Computed values

Compound; Symmetry; System; Theory; Remark; Result
gaseous Mg(NMe2)2; -; name: bis(dimethylamido)magnesium; ωB97M-V//ωB97X-D3(BJ); -; E(cation//cation) − E(cation//neutral) -0.24 eV
an isolated pair of neutral Ge and Y atoms; -; lowest electronic state found, head-on collision, by centre-of-mass energy; scalar-relativistic CCSD(T); not checked against measurements; minimum interatomic separation R_min in a collision at 3000 eV 0.4328 Å
beta-silicon nitride; -; hydrogen-phosphorus pair (Hᵢ–P_Si), charge +1, spin 1/2, about C1 symmetry, nucleus: P with 4 N at 1.65 to 1.66 Å, part of the defect, 3.11 Å from the atom with the most spin; PBEsol on HSE06 geometries; "this charge is never the stable one; the isotropic part lacks core polarization; in a test radical the isotropic part was over 25% off the all-electron value"; "³¹P Fermi contact hyperfine constant 3.00 MHz; b(³¹P) (A∥ = a + 2b) 1.72 MHz"
rutile germania; #136; manganese on the germanium site (Mn_Ge), ground-state structure at each charge state q; r2SCAN; "the supercell may bias an open shell's anisotropy; not checked against measurements"; "formation energy sensitivity to equibiaxial tensile strain in the (001) plane for the defect with charge 0, ∂E_form/∂ε 9 meV/%; ∂E_form/∂ε for [100] uniaxial loading with free lateral relaxation, tensile strain positive, charge 0 2 meV/%"
ordered Ge₀.₂₅Si₀.₇₅; #115; magnesium on the germanium site (Mg_Ge), alloy with an ordered atomic arrangement; DD-RSH-CAM; "a charge may not be stable; this method missed its lab check"; "(2-/-) defect level above the top of the valence band 0.68 eV; (2-/-) defect level below the bottom of the conduction band 0.22 eV"
amorphous In-Ga-Zn oxide (In:Ga:Zn = 1:3:6); -; "O atom (neighbours Zn at 1.89 Å (which has 2 O), Zn at 1.97 Å (4 O), Zn at 1.99 Å (4 O), Zn at 2.03 Å (4 O); 3.07 Å from the defect) at an O vacancy holding one H (charge 0; as H on metal; the missing O was bonded to 1 Ga and 3 Zn; nearest metals Zn at 1.8 Å, Ga at 1.9 Å, Zn at 2.2 Å, Zn at 2.7 Å and Zn at 3.5 Å)"; LAK on r2SCAN geometries; "a learned potential made the glass; it may ionize in a larger cell; this form is never the stable one in HSE06"; "s-orbital spin population in the atom's PAW sphere 0.006 electrons; α minus β p-electron population in the atom's PAW sphere 0.053 electrons"
Pca2₁ ZrO₂ with 6.25% Ti on the cation sites; -; film orientation (111), biaxial strain -2%, alloy model: one Zr₃₀Ti₂O₆₄ SQS, domain state: single, tensor axes: 1 = long axis, 3 = P direction from the fluorite reference; LDA; not checked against measurements; "elastic stiffness C44 88 GPa; elastic stiffness C55 101 GPa; elastic stiffness C66 139 GPa"
polar Pca2₁ phase of ZrO₂ with 6.25 cat.% Y and F on 3.12% of anion sites; -; unstressed, one Zr₃₀Y₂O₆₂F₂ SQS, uniform polarization inversion, polar → tetragonal → reversed polar; r2SCAN+rVV10; "this method missed its lab check; real films switch at far lower fields"; "intrinsic Ec from the steepest slope of the path (forward) 10.0 MV/cm; ideal coercive field from the steepest point of the switching energy profile, backward 9.1 MV/cm"
amorphous In-Ga-Zn oxide (In:Ga:Zn = 3:1:2); -; "In atom (neighbours O at 2.12, 2.12 and 2.16 Å; H at 2.25 Å; nearest metal In at 3.11 Å; 1.95 Å from the defect) with the most spin in its sphere at an O vacancy holding one H (charge 0; as H on metal; the missing O was bonded to 3 In; nearest metals In at 2.0 Å, In at 2.2 Å, In at 2.4 Å, Zn at 3.4 Å and Zn at 3.5 Å)"; LAK on r2SCAN geometries; "a learned potential made the glass; it may ionize in a larger cell; this form is never the stable one in HSE06"; "s-orbital spin population in the atom's PAW sphere 0.226 electrons; α minus β p-electron population in the atom's PAW sphere 0.079 electrons; d-orbital spin population in the atom's PAW sphere -0.010 electrons"
indium gallium zinc oxide (ZnInGaO₄); #160; iron on the indium site (Fe_In), modeled as ordered, 1 x 10^20 defects per cm^3 of charge +2 and 3 unpaired spins, ignoring phonon scattering by free carriers, mean over all directions; HSE06 (partly with r2SCAN force constants) + T-matrix and Boltzmann transport; "the same calculation in r2SCAN missed its lab check on dopants that give free carriers; the defect's scattering is probably a little low; leaves out scattering by the defect's spin or reorientation; the change in the bonds probably reaches beyond the atoms calculated; the real, disordered material conducts heat much less well"; κL (300 K, defect IFC perturbation only) 21.1 W/(m·K)
electron-attachment-induced cleavage of vapor-phase TaOCl₂ into neutral TaOCl and the atomic chlorine anion; -; -; CCSD(T)//ωB97X-D3(BJ); "not checked against measurements; a ground state's spin is unsure; lacks the spin-orbit correction"; thermodynamic energy threshold E_thr at 0 K 1.77 eV
gas-phase dissociative electron attachment e⁻ + SbEt → Sb + C2H5⁻; -; -; r2SCAN-D4//ωB97X-D3(BJ); not checked against measurements; thermodynamic energy threshold E_thr at 0 K 2.24 eV
gas-phase dissociative electron attachment e⁻ + WO2H(OiPr) → WO2(OiPr)⁻ + H; -; -; r2SCAN-D4//ωB97X-D3(BJ); not checked against measurements; thermodynamic energy threshold E_thr at 0 K 1.61 eV
gas-phase dissociative electron attachment e⁻ + AlMe(O2CH) → Al(O2CH) + CH3⁻; -; -; B2GP-PLYP-D3(BJ)//ωB97X-D3(BJ); not checked against measurements; thermodynamic energy threshold E_thr at 0 K 1.88 eV
zinc-blende aluminum arsenide; -; zirconium on the aluminum site (Zr_Al), net charge +1 per defect, number density 1 x 10^20/cm^3, scattering by free charge carriers excluded; HSE06 (partly with r2SCAN force constants) + T-matrix and Boltzmann transport; "the same calculation in r2SCAN missed its lab check on dopants that give free carriers; the defect's scattering is probably a little low"; "average phonon-defect scattering rate at 0.5 THz 0.058 ns⁻¹; average phonon-defect scattering rate at 1 THz 1.2 ns⁻¹; average phonon-defect scattering rate at 1.5 THz 13 ns⁻¹; average phonon-defect scattering rate at 2 THz 180 ns⁻¹; average phonon-defect scattering rate at 3 THz 76 ns⁻¹; average phonon-defect scattering rate at 4 THz 58 ns⁻¹"
alpha-quartz silica; -; hydrogen-zirconium pair (Hᵢ–Zr_Si), charge -1, C1 symmetry, local vibrational mode: the highest of 4, mainly a stretch of Zr-H; RPBE at r2SCAN's lattice; -; harmonic wavenumber for a supercell of 72 lattice sites with single-k-point sampling 1612 cm-1
amorphous In-Ga-Zn oxide (In:Ga:Zn = 2:1:2); -; Ga atom (bonded to 4 O at 1.82 to 1.87 Å), defect-free, quenched sample 2; r2SCAN; "such values missed their lab check; a learned potential made the glass"; "⁷¹Ga C_Q 9.9 MHz; η (EFG) 0.25"
BuPO3H2 adsorbed on W(110), with half a layer of O in threefold hollows (2×1); -; coverage 0.59 per nm², intact; r2SCAN+rVV10; not checked against measurements; ΔE_ads (negative means binding) -2.21 eV
pristine molybdenum (110) surface; -; one impact of a neutral 25 eV Cl atom, projectile launched perpendicular to the surface, aimed to miss top-layer molybdenum by 0.87 Å and molybdenum 2.1 Å deep by 0.84 Å, 0 K substrate, depths taken from the highest host atom, negative above it; r2SCAN molecular dynamics; one trajectory, not a mean; "kinetic energy carried by the projectile 0.7 fs into the trajectory 27.13 eV; kinetic energy carried by the projectile 5.9 fs into the trajectory 28.18 eV; kinetic energy carried by the projectile 10.9 fs into the trajectory 28.81 eV; kinetic energy carried by the projectile 16.1 fs into the trajectory 23.45 eV; kinetic energy carried by the projectile 20.6 fs into the trajectory 10.80 eV; kinetic energy carried by the projectile 24.3 fs into the trajectory 11.13 eV"
gas-phase dissociative ionization e⁻ + Et2O → CH3CH2OCH2CH2⁺ (rearranged) + H + 2 e⁻; -; parent molecule: diethyl ether; ωB97M-V//ωB97X-D3(BJ); -; thermodynamic energy threshold E_thr at 0 K 10.05 eV
CH4 adsorbed on hydroxylated α-Al2O3(0001), with 15.3 bridging OH per nm²; -; coverage 0.73 per nm², intact; r2SCAN+rVV10; not checked against measurements; ΔE_ads (negative means binding) -0.17 eV
surface-bound CH₄ on (210)-oriented HfSi (silicon termination, axial lengths b < c < a); -; -; rev-vdW-DF2; -; longest C–H bond in the adsorbed species 1.11 Å
the reaction Sc(Cp)* → Sc(cyclo[CCHCHCHCH])* + H* on Al/Sc-terminated Al3Sc(111) precovered with 13.8 Al per nm²; -; 1.16 nm² cell; rev-vdW-DF2; -; "C–H distance in the transition state, breaking bond 1.59 Å; magnitude of the TS imaginary frequency with the slab atoms held fixed 1266 cm-1; net Bader charge of the adsorbate at the transition state -0.18 e; ZPE correction to Ea,fwd -0.23 eV"
4H-silicon carbide; #186; hydrogen-chlorine pair (Hᵢ–Cl_C), 4H polytype, charge -1, spin 1/2, on the hexagonal site of C, about C1 symmetry, nucleus: C with 4 Si at 1.87 to 1.89 Å, 4.39 Å from the atom with the most spin; PBEsol on HSE06 geometries; -; "carbon-13 contact hyperfine coupling 24.8 MHz; axial component b of the carbon-13 hyperfine tensor (A∥ = a + 2b) 1.23 MHz; local spin population from Voronoi analysis 0.015 electrons"